DFT results

crystal & space group & system & functional & remark & result \\
\hline
zircon (ZrSiO4) & - & interstitial chlorine atom (Cl_i) & DD-RSH-CAM & - & nearest-neighbour Cl–Si distance, charge state -2 2.19 Å; nearest-neighbour Cl–Si distance, charge state -3 2.10 Å \\
W(110) surface carrying 1.2 adsorbed iodine atoms per nm², with no termination before adsorption & - & 0.85 nm² cell & r2SCAN+rVV10 & from a provisional projection & mean I-W ICOHP for added I bonded to 3 W -1.98 eV; ⟨ICOBI⟩(I–W), added I, CN_W = 3 0.35 \\
gas-phase dissociative ionization e⁻ + SbH(iPr)2 → Sb(iPr)2⁺ + H + 2 e⁻ & - & - & r2SCAN-D4//ωB97X-D3(BJ) & not checked against measurements & 0 K thermochemical threshold energy 9.85 eV \\
uncovered (110) face of molybdenum & - & band of the antisymmetric stretch of H bonded to Mo and Si (mixed with the symmetric stretch of H bonded to Mo and Si; 2 modes per cell) at the reacting site before the step Cl* + SiH3* → SiH3Cl (earlier: SiH3Cl dissociates at its bond to Cl), 1.1 nm² cell & DFT-PBEsol & not checked against measurements & I_IR per cell (E ⊥ surface) 0.8 km/mol \\
clean Ru(0001) single-crystal surface & - & ordered monolayer of the carboxylic acid C7H5F9O2 (R-COOH → RCOO* + ½ H2, R = 1H,1H,2H,2H-perfluorohexyl), 2.65 molecules per nm², 1 per cell & r2SCAN+rVV10 on rev-vdW-DF2 geometries & this kind of calculation missed its lab check; such changes were mostly too negative & Φ_coated − Φ_uncoated -0.80 eV \\
cadmium telluride & F-43m & Al_Cd at the Cd core of the 30° Shockley partial dislocation, Burgers vector 1/6⟨112⟩, line along ⟨110⟩, glide plane (111), core structure: glide set, unreconstructed, one defect per 18.5 Å of line & DFT (r2SCAN) & not checked against measurements; includes the potential of a charged line, which depends on the cell & charge transition level ε(+1/-1) at the dislocation core, relative to the bulk VBM 0.71 eV \\
reaction H2* → 2 H* on Ir(211) precovered with 2.2 MeCp per nm² & - & 1.82 nm² cell & r2SCAN+rVV10//rev-vdW-DF2 & the same calculation in rev-vdW-DF2 missed its lab check on clean surfaces' barriers; the barrier may be too high, as the path starts above the reactants' lowest state; the saddle is mainly another motion than the bond's breaking; the clean surface's value is doubtful; the clean surface's cell may differ in width & change in transition-state energy from the clean surface, with both energies relative to the gas 0.34 eV \\
the reaction cyclo[C(CH3)(SiI)CHCHCHCH]* → cyclo[C(CH3)(Si)CHCHCHCH]* + I* on Si-terminated ZrSi2(021) (axes c < a < b) & - & - & harmonic transition-state theory on rev-vdW-DF2 & this method missed its lab check on barriers & log₁₀ of the forward rate constant k_f (s⁻¹) at 200 °C 11.8; log₁₀ of the forward rate constant k_f (s⁻¹) at 300 °C 12.3; log₁₀ of the forward rate constant k_f (s⁻¹) at 400 °C 12.6; log10 of the reverse rate constant in s⁻¹ at 300 °C, per site at unit coverages 1.7 \\